First-principles data

When ZnCuGe [No. 216] (on the lattice of AuZnGe) is calculated with vdW-DF3-opt1, the theoretical energy band gap is 0.00 eV. When Sr2SnO2SeS [Cm] is calculated with DFT (r2SCAN), the static dielectric constant ε0 is 17.5. We ran hybrid DFT (HSE06) on TlLi2SbBr6 [No. 148] and found that its theoretical energy band gap is 3.13 eV. When AlIn2P2Sb [No. 164] is calculated with hybrid DFT (HSE06), the average DOS within approximately ±0.2 eV of the Fermi level is 0.286 states/eV per atom. We ran DFT (PBEsol) on Ru2HfAs2 [No. 139] and found that its volume per atom is 16.1 Å³/atom. We ran HISS on MgHg6Te7 [R3m] and found that its theoretical minimum direct band gap is 0.494 eV. We ran SCAN on MgTl2SiSe4 [I-42m] (-1% biaxial strain in the (001) plane) and found that its volume per atom is 26.3 Å³/atom. When Au4CaSb2 [R-3m] is calculated with PET-OMAD-S (machine-learned potential), the volume per atom is 21.3 Å³/atom. We ran DFT (PBEsol) on CuPt5 [No. 123] and found that its product of resistivity and electron mean free path along the c direction is 6.894 10⁻¹⁶ Ω m². We ran DFT (r2SCAN) on Mg3ZnO4 [P-6m2] (at 6 GPa) and found that its a is 3.432 Å, its lattice parameter c is 8.339 Å, its ρ is 3.949 g cm⁻³, its nearest-neighbor distance averaged over all atoms is 1.981 Å, its minimum first-shell distance around Mg is 1.981 Å and its d_max from Mg to its first coordination shell is 2.088 Å. We ran r2SCAN+rVV10 on W2Se3Te [P3m1] (-3% biaxial strain in the (0001) plane) (remark: without LO-TO splitting) and found that its maximum zone-center phonon frequency (no LO-TO splitting) is 312 1/cm. We ran PET-MAD-S 1.6 (machine-learned potential) on WSnK2O6 [No. 225] and found that its volume per atom is 12.7 Å³/atom. We ran DFT (r2SCAN) on CMo2 [No. 164] (+1.5% biaxial strain in the (10-10) plane, other dimensions held) and found that its average DOS within approximately ±0.2 eV of the Fermi level is 0.494 states/eV per atom, its average Fermi velocity is 6.214 10⁵ m/s, its elastic strain energy is 11.65 meV/atom and its mean in-plane stress σ∥ (positive = tensile) is 9.502 GPa. We ran PET-OMat-S (machine-learned potential) on Hg2GeSiAs4 [No. 82] and found that its K0 is 54 GPa. When SnCuAuMg [No. 216] is calculated with hybrid DFT (HSE06), the average DOS within approximately ±0.2 eV of the Fermi level is 0.238 states/eV per atom and the average Fermi velocity is 10.33 10⁵ m/s. When Ni2Y2Te [No. 187] (+2% biaxial strain in the (0001) plane) is calculated with revTPSS, the average DOS within approximately ±0.2 eV of the Fermi level is 1.164 states/eV per atom.